First-principles data

Compound; Space group; System; Functional; Remark; ²⁹Si isotropic hyperfine coupling constant [MHz]; Axial component b of the ²⁹Si hyperfine tensor (A∥ = a + 2b) [MHz]
3C-SiC; F-43m; W on Si's site, 3C polytype, charge +1, spin 1/2, about D2d symmetry, nucleus: Si with 4 C at 1.88 to 1.89 Å, 5.34 Å from the atom with the most spin, mean of 8 alike; HSE06; the isotropic part lacks core polarization; -1.75; -0.10